{"compound": "orthorhombic Al6Fe", "space_group": "Cmcm, #63", "method": "DFT-r2SCAN", "mean imaginary dielectric constant ε₂ due to interband transitions at wavelengths of 800 to 2500 nm": 41}
{"compound": "monoclinic AlGa2Zr2", "space_group": "C2/m, #12", "method": "DFT-r2SCAN", "mean imaginary dielectric constant ε₂ due to interband transitions at wavelengths of 800 to 2500 nm": 29}
{"compound": "orthorhombic InHf3C", "space_group": "Cmcm, #63", "method": "DFT-r2SCAN", "mean imaginary dielectric constant ε₂ due to interband transitions at wavelengths of 800 to 2500 nm": 15}
{"compound": "monoclinic Nb2Ta2C3", "space_group": "C2/m, #12", "method": "DFT-r2SCAN", "mean imaginary dielectric constant ε₂ due to interband transitions at wavelengths of 800 to 2500 nm": 31}
{"compound": "Y3Co2Si7", "space_group": "Amm2", "method": "DFT-r2SCAN", "mean imaginary dielectric constant ε₂ due to interband transitions at wavelengths of 800 to 2500 nm": 29}
{"compound": "BaSrCa2Pt", "space_group": "P4/mmm", "method": "DFT-r2SCAN", "mean imaginary dielectric constant ε₂ due to interband transitions at wavelengths of 800 to 2500 nm": 26}
{"compound": "monoclinic In2Au4Ag3", "space_group": "C2/m, #12", "method": "DFT-r2SCAN", "mean imaginary dielectric constant ε₂ due to interband transitions at wavelengths of 800 to 2500 nm": 23}
{"compound": "trigonal Ga2InPd2", "space_group": "P-3m1, #164", "method": "DFT-r2SCAN", "mean imaginary dielectric constant ε₂ due to interband transitions at wavelengths of 800 to 2500 nm": 17}
{"compound": "monoclinic La6GeAs3S2", "space_group": "C2/m, #12", "method": "r2SCAN+rVV10", "mean imaginary dielectric constant ε₂ due to interband transitions at wavelengths of 800 to 2500 nm": 7.5}
{"compound": "CsHg2", "space_group": "Imma", "method": "DFT-r2SCAN", "mean imaginary dielectric constant ε₂ due to interband transitions at wavelengths of 800 to 2500 nm": 11}
{"compound": "monoclinic Ga5Zn2Sc4", "space_group": "P2/m, #10", "method": "DFT-r2SCAN", "mean imaginary dielectric constant ε₂ due to interband transitions at wavelengths of 800 to 2500 nm": 37}
{"compound": "hexagonal PbCuDy", "space_group": "P6_3mc, #186", "method": "DFT-r2SCAN", "mean imaginary dielectric constant ε₂ due to interband transitions at wavelengths of 800 to 2500 nm": 13}